When the Ge dangling bond backed by Si_2Ge, with added F, in the interface region of SiO2 on a strain-relaxed Si0.5Ge0.5(001) substrate (0.9 Å into the Si0.5Ge0.5 from interface 1) is calculated with HSE (remark: one site in one model; shallow levels aren't counted; a lower structure may be missing), the stable charge from the valence band maximum to the conduction band minimum of Si0.5Ge0.5 is 0.00 e.